Simulation summary

Calculations on Ti2S3 (Immm) with DFT (LDA) yield a density of states within about 0.4 eV of the Fermi energy of 0.542 states/eV per atom.